1. tetragonal (P42/nmc) ZrO2 with Sr on 3.12% of the cation sites and compensating vacancies on 1.56% of the O sites, clamped to the polar phase's (111) plane at +1% biaxial strain, in its own lowest orientation, one quasi-random Zr31SrO63 cell: r2SCAN+rVV10 effective coordination number around Sr 7.5, average bond length of Sr 2.488 Å, effective coordination number around Zr 6.4, average bond length of Zr 2.148 Å, effective coordination number around O 3.3, average bond length of O 2.152 Å
2. Sr-doped tetragonal (P42/nmc) HfO2 with Sr on 3.12% of cation sites and compensating vacancies on 1.56% of O sites, in-plane cell vectors of the polar phase's (111) plane scaled by -3% biaxial strain, own orientation of lowest energy, one special quasi-random Hf31SrO63 cell: r2SCAN+rVV10 (remark: the tetragonal cell is distorted, and is tetragonal only on average) effective coordination number around Sr 6.6, average bond length of Sr 2.434 Å, effective coordination number around Hf 6.4, average bond length of Hf 2.118 Å, effective coordination number around O 3.3, average bond length of O 2.123 Å